First-principles data

r2SCAN gives the Co-Ni-Pd compound Co₂NiPd in P4/nmm a formation energy per atom of 0.04 eV per atom.
HSE06 predicts that cesium silver beryllium phosphide (Cs₂Ag₂BeP₂) in C2/m has a V/N of 35.0 Å^3/atom.